Computed values

compound; space group; method; mean density of states in a window of roughly ±0.2 eV centred on EF [states/eV per atom]
BaSrCuSb2; Cmc2_1, No. 36; HSE; 0.510